Calculated properties

Formula  Space group  Theory  Remark  net magnetization [μ_B/atom]
orthorhombic CuMn2O4  Imma, No. 74  r²SCAN  -  0.4
orthorhombic Hf7Ti5Sb4As2  Immm, No. 71  r²SCAN  -  0.0
rhombohedral SrZnOSe  R3m, No. 160  r2SCAN+rVV10  -  0.0
Zr2Fe3Si  R-3m  r²SCAN  the magnetic order is undecided  0.7